Computed values

Rh (Fm-3m, #225), free-standing [100] NW (diameter 1.21 nm), periodic cell containing 32 atoms
functional: r2SCAN
remark: this method missed its lab check on elements' work functions; magnetic here, unlike the bulk, perhaps spuriously
electron work function: 4.49 eV